Simulation summary

crystal & symmetry & system & functional & defect formation enthalpy ΔH$_{f}$ [eV] \\
\hline
Hf$_{2}$ZrSe$_{3}$Te$_{3}$ & #156 & neutral vacant Zr site, 36-atom simulation cell, with respect to the elemental phases & PBE+D3(BJ) & 4.94 \\